Computed values

Compound & Space group & Theory & Remark & Highest phonon wavenumber at q = 0 (without LO–TO splitting) [cm^-1] \\
\hline
C3N2Ti6 & C2/m & DFT (PBEsol) & without LO-TO splitting & 743 \\
CHf6Sn & R-3 & DFT (PBEsol) & without LO-TO splitting & 615 \\
Ni2PtZr2 & P4/mbm & DFT (PBEsol) & without LO-TO splitting & 277 \\
Hf6C5O & C2/m & DFT (PBEsol) & without LO-TO splitting & 686 \\
La3Ni2RhSn3 & P-62m & SevenNet-0 (machine-learned potential) & without LO-TO splitting & 206 \\
HfNbSi6Ti & Imm2 & DFT (PBEsol) & without LO-TO splitting & 339 \\
Se3YZr & P21/m & DFT (PBEsol) & without LO-TO splitting & 237 \\
Ni3Si4Ti2 & Cmce & DFT (PBEsol) & without LO-TO splitting & 497 \\
Co3MoTi4 & P4/mmm & EAM (force field) & without LO-TO splitting & 268 \\
Ir3Ta & R-3m & DFT (PBEsol) & without LO-TO splitting & 214 \\
CrMn2Ni & P4/mmm & MEAM (force field) & without LO-TO splitting & 288 \\
Ag3GaMgZn & P21/m & DFT (PBEsol) & without LO-TO splitting & 247 \\
MoRh2Ti3 & P4/mmm & SevenNet-0 (machine-learned potential) & without LO-TO splitting & 217 \\
La2WN4 & Fddd & PET-MAD-S 1.6+D3(BJ) (machine-learned potential) & without LO-TO splitting & 879 \\
AgGa2Sc8 & C2/m & PET-OMAD-S (machine-learned potential) & without LO-TO splitting & 244 \\
Ti2Nb2C3N & R-3m & DFT (PBEsol) & without LO-TO splitting & 685 \\
MgScNi & P4/mmm & SevenNet-0 (machine-learned potential) & doubtful: it relaxed to a cell whose proportions differ from the given one's by over 8%; without LO-TO splitting & 274 \\
ordered Sb2S0.5Te2.5 & C2/m & PET-MAD-S 1.6+D3(BJ) (machine-learned potential) & without LO-TO splitting & 185 \\
Ag3AlAu4 & P4/mmm & EAM (force field) & doubtful: it relaxed to a cell whose proportions differ from the given one's by over 8%; without LO-TO splitting & 233 \\
AgAu2CuSn2 & Cmme & PET-OMat-S (machine-learned potential) & without LO-TO splitting & 169 \\
MoPt3Ni3 & P63/m & DFT (PBEsol) & without LO-TO splitting & 241 \\
Fe5Ge & P-3m1 & r2SCAN meta-GGA & doubtful; without LO-TO splitting & 300 \\
Bi2GaIn8 & Immm & DFT (PBEsol) & without LO-TO splitting & 117 \\
In2MoO8Sn & Cmmm & DFT (PBEsol) & without LO-TO splitting & 786 \\